DFT results

crystal  symmetry  case  functional  remark  result
tetragonal CaBe2N2  No. 140  -  HSE06  -  theoretical Eg 2.78 eV
NaTa7W6Bi2  P4/mmm  -  r2SCAN  -  magnetization M 0.00 Bohr magnetons per atom
monoclinic NaFeAs2O7  No. 14  -  r2SCAN+U  -  formation energy of a surface O vacancy 1.44 eV
AsTe3  P-1  -  HSE06  -  theoretical Eg 0.42 eV
orthorhombic Mn3Pd2  No. 63  -  r2SCAN+rVV10  -  formation energy from the elements -0.39 eV/atom
rhombohedral Bi10Se3(0001) slab  No. 166  -  r2SCAN+rVV10  -  γ_surf 0.22 J/m²
Li3Y7Ge2S8  P-1  -  r2SCAN  -  magnetization M 0.00 Bohr magnetons per atom
hexagonal Fe3Sn(10-10) slab  -  -  r2SCAN  -  γ_surf 1.18 J/m²
Bi2OF4  Cmcm  -  HSE06  -  theoretical Eg 4.03 eV
orthorhombic Bi7CuNi3AsO24  No. 67  -  r2SCAN+U  -  K0 158 GPa
Na2Mo3Se4  P-1  -  r2SCAN  -  formation energy from the elements -0.79 eV/atom
rhombohedral PrSmAl2O6(10-14) slab  No. 155  -  r2SCAN  4f levels left out  IP 6.64 eV
Ca2MnO4  Pbam  (001) surface  r2SCAN  -  γ_surf 1.08 J/m²
wurtz-stannite Cu2HgSiS4  -  -  HSE06  -  formation energy from the elements -0.53 eV/atom
Tl2Zr4Te5  P63/mmc  (0001) surface  r2SCAN+rVV10  -  E_vac − EF 2.88 eV
monoclinic CaGa4  No. 12  hydrogen interstitial  r2SCAN  -  change in the cell's net magnetic moment due to a single hydrogen interstitial 0.00 μB